Simulation summary

ScInO3 (C2/m); SevenNet-0+D3(BJ) (machine-learned potential); bulk modulus: 137 GPa
GeSSe (P3m1); PBE+D3(BJ); bulk modulus: 40 GPa
ordered InP0.25As0.75 (R3m); MACE-MPA-0 (machine-learned potential); bulk modulus: 56 GPa
AgCo (P-6m2); MACE-MPA-0 (machine-learned potential); bulk modulus: 135 GPa